According to r2SCAN, the (001) SrCoZn₂Ga surface (space group P4/mmm, tetragonal) (terminated by CoZn₂ over SrGa) has a work function φ of 4.36 eV. At the r2SCAN level, the (010) surface of Ti3Sn (space group Cmcm) (ending in Ti over Sn) shows a work function φ of 4.01 eV. At the r2SCAN level, the (101̄1) MnNb₃S₆ surface (space group P6₃22, hexagonal) (terminated by S over Nb, S, S, Nb, S and Mn) shows a work function φ of 4.43 eV. At the r2SCAN level, the (001) Ti₅VC₃ surface (space group C2/m, monoclinic) (terminated by Ti over Ti₂C and V) shows a work function φ of 4.17 eV. At the r2SCAN level, the (001) W₂RhIr₅ surface (space group Amm2, orthorhombic) (terminated by 2 Ir over WIr) shows a work function φ of 5.21 eV. At the r2SCAN level, the (111) Au₂ZrAl surface (space group Fm3̄m, cubic) (terminated by half a plane of Al over Au) shows a work function φ of 4.57 eV. At the r2SCAN level, the (110) ordered Hf₀.₅Ti₀.₅N surface (space group P4/mmm, tetragonal) (terminated by HfTiN₂ over HfTiN₂) shows a work function φ of 2.29 eV. According to r2SCAN, the (0001) Rh₆Sn₄B surface (space group P6₃/mmc, hexagonal) (terminated by 3 Rh over Sn) has a work function φ of 5.03 eV. According to r2SCAN, the (110) La₂Rh₃Sn₅ surface (space group Ibam, orthorhombic) (terminated by half a plane of Rh over Sn) has a work function φ of 3.97 eV. At the r2SCAN level, the (101̄1) La₂Zn₁₇ surface (space group R3̄m, rhombohedral) (terminated by Zn over LaZn₂) shows a work function φ of 3.83 eV. According to r2SCAN, the (10-110) surface of Zr5C3N2 (space group R-3m) (ending in Zr5C3N2 over Zr5C3N2) has a work function φ of 2.88 eV. At the r2SCAN level, the (20-1) surface of Sc2Si9B36C (space group Cm) (ending in half a plane of Sc over Si3B3C) shows a work function φ of 4.39 eV. According to r2SCAN+rVV10, the (401̄) Mn₂TaSe₆ surface (space group C2/m, monoclinic) (terminated by Se (out of MnSe) over Mn (out of MnSe) and Se) has a work function φ of 5.29 eV. According to r2SCAN, the (100) η-Ta₂N₃ surface (space group Pnma, orthorhombic) (terminated by N over Ta and N) has a work function φ of 5.23 eV. According to r2SCAN, the (111) surface of Ru2HfSi (space group Fm-3m) (ending in half a plane of Ru over Hf) has a work function φ of 3.75 eV. At the r2SCAN level, the (101̄2) MgGa₂ surface (space group P6₃/mmc, hexagonal) (terminated by Ga over Ga and 2 Mg) shows a work function φ of 3.97 eV. According to r2SCAN, the (112̄1) ErRhSn surface (space group P6̄2m, hexagonal) (terminated by 2 Rh over 2 Er) has a work function φ of 3.87 eV. According to r2SCAN, the (101̄0) LaMg₄Cu surface (space group P6̄2m, hexagonal) (terminated by Cu over Mg) has a work function φ of 3.41 eV. At the r2SCAN level, the (001) surface of NbRh (space group Pmma) (ending in Rh over Nb) shows a work function φ of 4.65 eV. According to r2SCAN, the (100) TaW surface (space group Pm3̄m, cubic) (terminated by half a plane of Ta over W) has a work function φ of 3.60 eV. At the r2SCAN level, the (100) YNiIn₂ surface (space group Cmcm, orthorhombic) (terminated by YNiIn₂ over YNiIn₂) shows a work function φ of 4.10 eV. At the r2SCAN level, the (001) Ba₂LaCu₂CoO₇ surface (space group Pmmm, orthorhombic) (terminated by Ba over O) shows a work function φ of 1.18 eV. According to r2SCAN, the (101̄2) UCo₄B surface (space group P6/mmm, hexagonal) (terminated by Co over CoB) has a work function φ of 4.21 eV. According to r2SCAN, the (100) Ti₅Mn₃ surface (space group P4/mmm, tetragonal) (terminated by Ti₃Mn over Ti₂Mn₂) has a work function φ of 3.66 eV.